HSE06 on r²SCAN geometries predicts that a Ga atom (bonded to 5 O at 1.79 to 2.02 Å) in a-InGaZnO (In:Ga:Zn = 4:2:3) (defect-free, quenched sample 4) (remark: such values missed their lab check; a learned potential made the glass) has a ⁷¹Ga quadrupole coupling C_Q (eQV_zz/h) of -20.7 MHz.
r²SCAN-D4//ωB97X-D3(BJ) gives the gas-phase dissociative electron attachment e⁻ + ZnH(iPr) → Zn(iPr) + H⁻ (remark: not checked against measurements) a 0 K thermochemical limit for the reaction of 2.46 eV.
PBEsol ΔSCF on r²SCAN+rVV10 geometries predicts that an N atom (in C8H24N4Ta; bonded to 2 C and Ta; N-C 1.44 to 1.46 Å, N-Ta 2.05 Å) of reacted Ta(NMe2)5 (split into C8H24N4Ta (on Ru) and C2H6N (on Ru)) on bare Ru(0001) slab (coverage 0.99 per nm²) (remark: not checked against measurements; other products may be lower) has a N 1s BE shift (adsorbate-free surface WF added, ref. avg. of inequivalent N atoms bonded to 2 C and Ta in PDMAT gas) of 0.32 eV.
RPBE on r²SCAN geometries gives Rh substituting for Cu in amorphous Cu50Ta50 (mean over sites) (remark: not checked against measurements; a learned potential made the glass; only 2 sites gave a value) an E_f of the substitutional defect relative to bulk Rh and bulk Cu of -1.07 eV.
PBEsol ΔSCF on r²SCAN+rVV10 geometries gives a C atom (bonded to H, O and 2 C) of intact adsorbed iPrOH on bare Ir(111) slab (coverage 0.98 per nm²) a binding energy of the C 1s photoemission line (zero at the Fermi level, calibrated using one measured line) of 285.93 eV.
r²SCAN+rVV10 predicts that the reaction P-O + NH3 → P-NH2 + H-O of one molecule with one P-O bond in borophosphosilicate glass (Si28B6P4O75, B:P:Si = 3:2:14) (at one 1.56 Å bond picked as typical, with the attacked P bonded to 4 O, and the leaving O to 1 P and 1 Si at an angle of 151° to the bond, at the transition state) (remark: the glass is a bond-switching model; the highest of 2 saddles; the H passes by way of another atom; a higher saddle may lie on the way) has a net atomic charge on the attacked P (Bader) of 3.68 e, a net atomic charge of the leaving O from Bader analysis of -1.60 e, a Bader charge on the N atom of the molecule of -1.40 e and a Bader charge on the transferred H atom of 0.58 e.
rev-vdW-DF2 gives the sublimation Ga2(OSiMe3)2Cl4(s) → Ga2(OSiMe3)2Cl4(g) (molecular crystal, space group P21/c, 2 formula units per primitive cell, hypothetical packing copied from the Al analogue) (remark: this method missed its lab check on differences between like compounds; this functional's sublimation energies depend on the pseudopotentials) a ΔE_sub (static, no vibrations) of 108.8 kJ mol⁻¹, an enthalpy of sublimation at 298 K of 104.2 kJ mol⁻¹, a cohesive energy of the crystal relative to unrelaxed molecules of 111.3 kJ mol⁻¹ and an energy of the gas-phase optimised molecule relative to the isolated molecule in its crystal conformation of -2.5 kJ mol⁻¹.
r²SCAN+rVV10 on rescaled rev-vdW-DF2 geometries predicts that Al-terminated RuAl(100) with one Ru atom 1.3 Å below the surface replaced by N (N relaxes off the site) (remark: the same calculation in rev-vdW-DF2 missed its lab check on pure metals) has a ΔE for host + NH3(g) → host with N in place of one Ru + 3/2 H2(g) + Ru(s) of 1.31 eV and an energy of segregation from the corresponding site 4.3 Å deep to this site (negative if favorable) of -1.84 eV.
HSE predicts that a Cr-on-Ti substitution (CrTi) in cubic TiSrO3 (space group #221) (remark: a further charge may be stable; this method missed its lab check) has a highest stable charge state of 2 e and a lowest stable charge state of -1 e.
r²SCAN predicts that a Zn atom (neighbours O at 1.93, 2.04 and 2.08 Å; H at 1.58 Å; nearest metal Ga at 2.92 Å; 1.58 Å from the defect) at an O vacancy holding one H (charge -1; as H on metal; the missing O was bonded to 2 Ga and 1 Zn; nearest metals Zn at 1.9 Å, Ga at 2.0 Å, Ga at 2.7 Å, Ga at 3.2 Å and In at 3.4 Å) in a-InGaZnO (In:Ga:Zn = 1:3:2) (remark: such values missed their lab check; a learned potential made the glass; metals trap two of the electrons, and in HSE06 such forms are almost never as stable as charge +1) has an electric quadrupole interaction constant C_Q(⁶⁷Zn) of 26.7 MHz and an EFG tensor asymmetry of 0.75.
r²SCAN-D4//ωB97X-D3(BJ) gives the removal of one chlorine atom from an isolated VCl2 molecule to leave VCl (remark: not checked against measurements) a BDE(0 K) of 4.75 eV.
r²SCAN+rVV10//rev-vdW-DF2 gives the reaction Al(CH3CH(CH2)CH3)2Br* → Al(CH3CH(CH2)CH3)2* + Br* on Al/Sc-terminated Al3Sc(111) (remark: the same calculation in rev-vdW-DF2 missed its lab check; no saddle, as the path falls straight to the products) a proposed-path barrier height above the adsorbed initial state of 0.05 eV and a top of the proposed energy profile, with the gas-phase reactant as the zero of energy of -1.93 eV.